* GaInPSb (space group R3m, #160), uniaxial [11-20] strain of -1.5%: SevenNet-l3i5+D3(BJ) (machine-learned potential) V/N 27 Å³/atom
* K2PdS2 (space group Cmc21, #36): r2SCAN V/N 25 Å³/atom
* NaNCO (space group Pm): rev-vdW-DF2 onset energy of strong light absorption (abs. coeff. 10/μm) 5.049 eV, reflectance R at λ = 589 nm 7.895 %, refractive index n (λ = 589 nm) 1.782, k at 589 nm 0.000, refractive index n (λ = 193 nm) 2.123, k at 193 nm 1.702
* Mo3Pt5 (space group Pbam): BEEF-vdW V/N 16 Å³/atom